Simulation summary

Crystal  Space group  System  Theory  Remark  Result
Fe6GaSi  P4/mmm  -  DFT-r2SCAN  -  magnetic moment per atom 1.68 Bohr magnetons per atom
NaScBi₂O₆  R3  Sb_{Bi} (site 1 of 2), 1 out of 8  DFT-PBEsol  -  ΔE_sub -2.09 eV
Pd₅Ag₄Zn(110) surface  P4/mmm  4.0 Å thin film  HSE12  -  workfunction 4.47 eV
coesite (SiO₂)  -  Zn_{Si} (site 1 of 2), 1 out of 8  DFT-r2SCAN  doubtful  ΔE_sub 9.37 eV
InAlAsSb  P3m1  neutral Al-on-Sb antisite, 36-atom cell  revTPSS  doubtful  total spin magnetic moment of the cell 0.250 Bohr magnetons; largest local magnetic moment (spin contribution) 0.019 Bohr magnetons
TiSn₂S₄Te₂  Cm  -  rVV10  -  average distance from Ti to its 5 nearest neighbors 2.484 Å; average distance from Sn to its 5 nearest neighbors 2.782 Å
Mg₂ScPd₃  P4/mmm  Hᵢ×, 24-atom simulation cell, with respect to the elemental phases  PET-OMat-S (machine-learned potential)  -  energy of formation -0.13 eV
As₂O₃  -  ultrathin sheet  DFT-PBEsol  -  EA 2.41 eV
Ca₂CdBi₂(100) surface  Cmc2₁  9.5 Å thin film  DFT-PBEsol  -  surface energy γ 0.76 J/m^2
LaAuZn₂(001) surface  Cmcm  10.1 Å thin film  BEEF-vdW  doubtful: it includes the strain energy of another functional's geometry  surface energy γ 0.96 J/m^2
CoPS(001) surface  P2₁/c  13.3 Å thin film  DFT (LDA)  -  ionization potential 5.11 eV
BaPbHgO₂Br₂  Cm  Br_{Pb}×, 28-atom simulation cell, with respect to the elemental phases  r²SCAN+rVV10  -  energy of formation 4.08 eV
NaLiCuF₆(112̄0) surface  P312  7.5 Å thin film  DFT-r2SCAN  -  ionization potential 8.19 eV
Zr₂Pt₂AlBi  I4̄2d  -  DFT-PBEsol  without LO-TO splitting  highest-frequency Γ mode without LO–TO splitting 299 cm^-1
ScFe₂SnO₆  R3  -  HSE12  -  largest local magnetic moment (spin contribution) 4.174 Bohr magnetons
CuCdAlTe₃  Cm  -  DFT-HSE06  -  cell parameter a 14.55 Å; unit cell dimension b 4.377 Å; lattice constant c 6.258 Å; crystallographic density Dx 5.398 g/cm3; ⟨dNN⟩ 2.636 Å; angle between the a and c axes of the conventional cell 115.3 degrees